formula  symmetry  theory  volume [Å^3/atom]
Hf2ZrS2Se4  C2/m  r2SCAN+D3(BJ)  24.5
Ag2AuIn  P3m1  PET-OMAD-S (machine-learned potential)  18.2
La3AuAg3  Imm2  DFT (PBEsol)  25.6
Hf3ZrTi4Pd4  I4mm  DFT (PBEsol)  17.3
Cs2CaClI3  Immm  PET-OMAD-S (machine-learned potential)  44.3
SnPt3S2Se6  Pm  rVV10  22.7
RbHI2  I4/mcm  DFT (PBEsol)  36.6
Ag2BiSbF8  I4/mmm  PBEsol+D3(BJ)  14.4